Task: estimate the r2SCAN result for a free-standing 0.65 nm diameter [110] nanowire of Pt2Si (space group I4/mmm) (12 atoms per repeat, as Pt8Si4) (remark: not checked against measurements; partly reconstructed from the ideal cut).
Answer: formation energy per atom relative to the parent bulk crystal at 0 K 1.054 eV per atom and excess energy per unit nominal surface area at 0 K 1.77 J m-2

Task: estimate the PBEsol on rescaled r2SCAN geometries result for an unsupported 1.87-nm-thick nanosheet with (110) faces, made of tantalum nitride (space group Fm-3m) (number of atomic layers N = 12) (remark: not checked against measurements).
Answer: formation energy per atom relative to the parent bulk crystal at 0 K 0.144 eV per atom and excess energy per unit nominal surface area at 0 K 2.04 J m-2

Task: estimate the RPBE on rescaled r2SCAN geometries result for a free-standing 1.17 nm diameter [2-1-10] nanowire of VSi2 (space group P6222) (39 atoms per repeat, as V13Si26) (remark: not checked against measurements; partly reconstructed from the ideal cut).
Answer: formation energy per atom relative to the parent bulk crystal at 0 K 0.537 eV per atom and excess energy per unit nominal surface area at 0 K 1.97 J m-2

Task: estimate the PBEsol on rescaled r2SCAN geometries result for a free-standing 1.92 nm diameter [111] nanowire of NiAl (space group Pm-3m) (122 atoms per repeat, as Al61Ni61) (remark: not checked against measurements).
Answer: formation energy per atom relative to the parent bulk crystal at 0 K 0.306 eV per atom and excess energy per unit nominal surface area at 0 K 2.00 J m-2

Q: What does r2SCAN give for a free-standing 0.59 nm diameter [001] nanowire of W2N (space group I41/amd) (18 atoms per repeat, as W12N6) (remark: not checked against measurements; magnetic here, unlike the bulk, perhaps spuriously)?
A: The formation energy per atom relative to the parent bulk crystal at 0 K is 1.394 eV per atom and the excess energy per unit nominal surface area at 0 K is 2.74 J m-2.

Q: What does PBEsol on rescaled r2SCAN geometries give for an unsupported nanowire of diameter 0.74 nm with its axis along [10-10], made of Cu2Al3 (space group P-3m1) (Al13Cu8 per period, 21 atoms in total) (remark: not checked against measurements; partly reconstructed from the ideal cut)?
A: The E − E_bulk per atom (0 K, μ of excess atoms set to that of metallic Al) is 0.675 eV per atom and the excess energy normalised by nominal surface area (T = 0 K, extra atoms referred to aluminum metal) is 1.38 J m-2.

Task: estimate the r2SCAN result for an unsupported nanowire of diameter 0.97 nm with its axis along [10-10], made of tantalum disilicide (space group P6222) (Ta14Si28 per period, 42 atoms in total) (remark: not checked against measurements; partly reconstructed from the ideal cut).
Answer: formation energy per atom relative to the parent bulk crystal at 0 K 0.799 eV per atom and excess energy per unit nominal surface area at 0 K 2.14 J m-2

Q: What does r2SCAN give for an unsupported nanowire of diameter 1.09 nm with its axis along [110], made of Ru2Al3 (space group I4/mmm) (Al18Ru12 per period, 30 atoms in total) (remark: not checked against measurements; magnetic here, unlike the bulk, perhaps spuriously)?
A: The formation energy per atom relative to the parent bulk crystal at 0 K is 0.802 eV per atom and the excess energy per unit nominal surface area at 0 K is 2.59 J m-2.

Q: What does r2SCAN give for an unsupported nanowire of diameter 1.06 nm with its axis along [0001], made of Ni2Al3 (space group P-3m1) (Al19Ni13 per period, 32 atoms in total) (remark: not checked against measurements)?
A: The E − E_bulk per atom (0 K, μ of excess atoms set to that of metallic Ni) is 0.636 eV per atom and the excess energy normalised by nominal surface area (T = 0 K, extra atoms referred to nickel metal) is 2.01 J m-2.

Task: estimate the r2SCAN result for a free-standing 1.13 nm thick (100) film of HfN (space group Fm-3m) (5 atomic layers) (remark: not checked against measurements).
Answer: formation energy per atom relative to the parent bulk crystal at 0 K 0.211 eV per atom and excess energy per unit nominal surface area at 0 K 1.67 J m-2

Q: What does PBEsol give for a free-standing 0.2 nm thick (111) film of Ni (space group Fm-3m) (1 atomic layer) (remark: not checked against measurements)?
A: The formation energy per atom relative to the parent bulk crystal at 0 K is 1.497 eV per atom and the excess energy per unit nominal surface area at 0 K is 2.31 J m-2.

Task: estimate the PBEsol on rescaled r2SCAN geometries result for an unsupported nanowire of diameter 0.87 nm with its axis along [100], made of Ru2Si (space group Pnma) (Ru16Si8 per period, 24 atoms in total) (remark: not checked against measurements; partly reconstructed from the ideal cut).
Answer: formation energy per atom relative to the parent bulk crystal at 0 K 1.043 eV per atom and excess energy per unit nominal surface area at 0 K 2.81 J m-2